H-capped Si(111) (one H per first-layer Si) functionalized with 0.9 F per nm² by displacement of H, recoil ejection of SiF from the surface, whole SiF group kicked along the outward surface normal, 3 Si–Si bonds to the surface, group's Si atom 1.63 Å below the topmost atom, 1.15 nm² cell, 0 K / PBEsol on r²SCAN geometries (remark: the same calculation in r2SCAN missed its lab check on differences between elements' cohesive energies) / energy cost of removing a neutral SiF group with both fragment and surface held rigid: 6.10 eV